Computed values

Cl1 O1 V1, nanosheet | DFT (PBEsol) | lattice parameter a: 3.284 angstrom | b: 3.848 angstrom | mean distance to the closest neighbouring atom: 2.086 angstrom | thickness between the outermost atoms: 4.976 angstrom
CuPt-ordered GaAlAs2 in R3m, -4.5% uniaxial strain along [0001] | DFT (PBEsol) | lowest q = 0 optical phonon frequency ν_opt (minus sign if imaginary): 55.61 cm⁻¹
Be3La2Sb4 in P-6m2 | DFT (PBEsol) | D(E) averaged from about 0.2 eV below to about 0.2 eV above E_F: 0.292 states/eV per atom
AuBr in P42/ncm, +2% uniaxial strain along [100], other dimensions held | HSE06@PBE | computed E_gap: 2.46 eV